ScLuP2 (P4/mmm), (110)-oriented surface, 10.9 Å thick by DFT-PBE => E_vac − EF 4.2 eV
4H-Ag, (0001)-oriented surface, 4.7 Å thick by DFT-PBEsol (remark: doubtful) => E_vac − EF 4.8 eV [experiment: Ag (Fm-3m): work function = 4.74 eV]
trigonal Te (P3_221), (0001)-oriented surface, 9.9 Å thick by DFT-PBE => E_vac − EF 4.5 eV [experiment: Te (A8, P3121): work function = 4.76 eV (photoelectric)]
NbSnS4 (P2/m), sheet, 2 layers by DFT (LDA) => E_vac − EF 6.0 eV
NbP2 (C2/m), (100)-oriented surface, 3.9 Å thick by DFT-PBEsol => E_vac − EF 4.0 eV
C14 Al2Hf, (10-10)-oriented surface, 4.5 Å thick by r²SCAN+D3(BJ) => E_vac − EF 3.9 eV
NiCuAl3 (P-3m1), (11-20) surface, 6.1 Å film by DFT (LDA) => E_vac − EF 4.8 eV
V2Ti2CN (C2/m), (100)-oriented surface, 3.4 Å thick by DFT-r2SCAN (remark: doubtful: the cells may be in different spin or electronic states, so their differences needn't come from the stated change) => E_vac − EF 3.5 eV
BiSn (I-4m2), (100)-oriented surface, 9.3 Å thick by DFT-PBE => E_vac − EF 4.1 eV
Ge2Sb2Se5, neutral antimony-on-germanium antisite (SbGe) in a sheet, 36-atom supercell by rev-vdW-DF2 => E_vac − EF 4.4 eV
PbTaSe2 (P-6m2), (11-20)-oriented surface, 3.4 Å thick by PW91 => E_vac − EF 4.5 eV
NiCoHfSi2 (I-4m2), (100)-oriented surface, 7.4 Å thick by DFT-PBE => E_vac − EF 4.4 eV